Formula  Space group  System  Functional  Remark  Result
AgBF5  P4/n  O substituting for F (2-fold site), 10% O  r²SCAN-L  -  density of states within about 0.4 eV of the Fermi level 0.269 states/eV per atom
TiWRu3Co3  P4mm  Mo substituting for Ti, 1 in 4  r²SCAN  -  density of states within about 0.4 eV of the Fermi level 0.980 states/eV per atom
HfZrTa2Te8  P-3m1  neutral Te interstitial, 36-atom cell  TM  doubtful: the cells may differ in a second way, such as a distortion that only some of them made, so their differences needn't come from the stated change  density of states within about 0.4 eV of the Fermi level 0.444 states/eV per atom
Na1 Po1 Se2  I41/amd  neutral Se on the Na site, calculated in a cell of 32 atoms  GGA-PBEsol  doubtful  density of states within about 0.4 eV of the Fermi level 0.255 states/eV per atom
orthorhombic RuB2  -  Ca substituting for Ru, 1/8 substitution  r²SCAN  -  density of states within about 0.4 eV of the Fermi level 0.266 states/eV per atom
Hf-Mn-Ir compound Hf4Mn3Ir  Pmmm  -  HISS  doubtful: the cells may be in different spin or electronic states, so their differences needn't come from the stated change  density of states within about 0.4 eV of the Fermi level 0.256 states/eV per atom; spin polarisation near the Fermi level -10.87 %; largest spin moment on one atom 1.273 μB
Fe-Al compound Fe5Al  P4/mmm  -  r²SCAN  doubtful: it relaxed to a cell whose proportions differ from the given one's by over 8%  density of states within about 0.4 eV of the Fermi level 0.595 states/eV per atom; spin polarisation near the Fermi level -48.12 %; largest spin moment on one atom 2.855 μB
LaIr4Zn8  C2/m  In substituting for Zn (next to 4 Ir and 6 Zn), 1 in 16  vdW-DF-C09  -  density of states within about 0.4 eV of the Fermi level 0.419 states/eV per atom
ordered Sn0.375Si0.125Ge0.5  Amm2  neutral missing Sn atom (next to 2 Ge, 1 Si and 1 Sn), calculated in a cell of 32 atoms  HSE12s  doubtful: a label or description may not fit the structure that was computed  density of states within about 0.4 eV of the Fermi level 0.175 states/eV per atom
Zr3AlC2 MAX phase  P63/mmc  In substituting for Al, 1/6 substitution  HSE  -  density of states within about 0.4 eV of the Fermi level 0.220 states/eV per atom
YNiZn11  P-1  -  HSE  -  density of states within about 0.4 eV of the Fermi level 0.299 states/eV per atom
strontium yttrium platinum phosphide (SrYPt2P2)  P-3m1  neutral Pt on the Y site, calculated in a cell of 24 atoms  vdW-DF-cx  -  density of states within about 0.4 eV of the Fermi level 0.413 states/eV per atom
calcium yttrium selenide (CaYSe2)  P4/mmm  S substituting for Se (next to 4 Ca and 2 Y), 5% S doping  GGA-PBEsol  -  density of states within about 0.4 eV of the Fermi level 0.303 states/eV per atom
Pd-Cu-Sn compound Pd2CuSn  P4/mmm  -  rMS-RPBEl  -  density of states within about 0.4 eV of the Fermi level 0.473 states/eV per atom
hexagonal YSi2  -  Li substituting for Si, 6.25% Li doping  r²SCAN  -  density of states within about 0.4 eV of the Fermi level 0.439 states/eV per atom
titanium niobium boride (TiNb3B4)  Pmm2  -  r²SCAN+SOC  -  density of states within about 0.4 eV of the Fermi level 0.272 states/eV per atom